DFT results

[HISS] GeS, neutral vacant S site (VS) in a sheet, 32-atom simulation cell (remark: doubtful): electron affinity (EA) = 4.44 eV
[r²SCAN] Ca2Cu3O5 [Cmmm]: atomic volume = 11.7 Å^3/atom
[HSE] MoN [#194]: density of electronic states g(E) within roughly 0.4 eV on either side of the Fermi level = 0.311 states/eV per atom
[GGA-PBEsol] YMnSiN [#129]: elastic modulus C13 = 114.0 GPa, elastic modulus C33 = 342.6 GPa, elastic modulus C44 = 86.70 GPa, largest atomic spin magnetic moment = 1.363 μB, VRH Poisson's ratio = 0.311, aggregate compressional wave velocity V_P = 6.735 km/s
[HSE] Ir₄CuAuZn₆ [#12]: calculated band gap E_g = 0.00 eV
[HSE] CdS [#59], As substituting for S (AsS) (site 1 of 2), on 1 of 12 sublattice sites (remark: doubtful: it includes the strain energy of another functional's geometry): substitution energy = 2.51 eV
[r²SCAN] WPt₁₂ [#204], neutral vacant Pt site (VPt), 26-atom supercell, W-rich conditions: ΔE_f = 1.03 eV
[GGA-PBEsol] (100)-oriented GaAl₄N₅ surface [#82], 13.9 Å thin film: γ_surf = 4.12 J/m²
[HSE] (001)-oriented ScW surface [#129], 22.5 Å thin film: workfunction = 2.95 eV
[HSE] BaAuZnIn [#160], neutral interstitial N (Nᵢ), 32-atom supercell, elemental reference states (remark: doubtful: it includes the strain energy of another functional's geometry): ΔE_f = -0.31 eV
[r²SCAN] RuPt₃, (110)-oriented film, approximately 10 Å thick, {100} in cubic notation: density of electronic states g(E) within roughly 0.2 eV on either side of the Fermi level = 1.203 states/eV per atom
[vdW-DF2] InGaSSe2 [R3m], sheet, 2 layers (remark: doubtful): workfunction = 5.16 eV